Computed values

RuAl(110) (clean surface), surface Ru atom (bonded to H, 6 Al and 4 Ru; 0.1 Å above the adsorbate-free surface's top heavy atom) beside reacted AlHMe2 (split into C2H6Al (on Ru) and H (on Ru)), surface coverage 1.00 nm⁻² by r2SCAN ΔSCF on r2SCAN+rVV10 geometries (remark: its lab check passed, but had no case like this; other products may be lower) → Ru 3d5/2 CLS relative to the substrate component -0.06 eV, initial-state term of ΔE_B(Ru 3d5/2) relative to the substrate line 0.06 eV, ΔBE_final(Ru 3d5/2) vs. substrate peak -0.12 eV